Formula  Space group  System  observed  Theory  Result
HfNbC2  P4/mmm  (110) surface, 9.1 Å film  -  DFT-r2SCAN  surface energy σ 1.57 J m-2
1T-tin(IV) selenide  P-3m1  under -1% of biaxial strain in the (0001) plane  unstrained SnSe2 (P-3m1): band gap 1.02 eV  HSE06@PBE  theoretical widest band gap in the vicinity of the Fermi level 1.055 eV; theoretical energy gap between occupied and unoccupied states 1.055 eV